Calculated properties

We ran r²SCAN+rVV10 on the reaction HfCp(NMe2)3 → C11H22HfN3* + H* (by C-H scission; HfCp(NMe2)3 = (cyclopentadienyl)tris(dimethylamido)hafnium) at a full inhibitor layer of benzenethiol (bound by PhSH → C6H5S* + ½ H2; 1.9 per nm²), less one molecule per cell, on Ru(0001) (clean surface) (1.57 nm² surface unit cell) (remark: an unconfirmed saddle; the inhibitors move aside, over an unknown barrier) and found that its Bader atomic charge of the Ru atom taking part in the reaction, at the transition state is 0.07 e, its Bader atomic charge of the C atom taking part in the reaction, at the transition state is 0.20 e and its Bader atomic charge of the H atom taking part in the reaction, at the transition state is -0.02 e.